monoclinic Cu2SiS3 in Cc (+5.4% shear strain between [100] and [010]) was studied in r2SCAN meta-GGA, where its electron effective mass m* equals 0.27 m₀. Sr₃Ga₃Ge₂TaO₁₄ in P321 (+2% biaxial strain parallel to (0001)) was studied in HSE06 hybrid DFT, where its strain along the (0001) plane normal equals -1.461 %. Within PET-OMAD-S (machine-learned potential), hcp Cd in P63/mmc (at 3 GPa) is found to have a frequency of the lowest Γ-point optical mode (negative values denote imaginary frequencies) of 40.24 cm^-1. Within DFT (PBEsol), CoNi5 in P-62m (+2% biaxial strain in the (0001) plane) is found to have a V/N of 10.7 A^3/atom.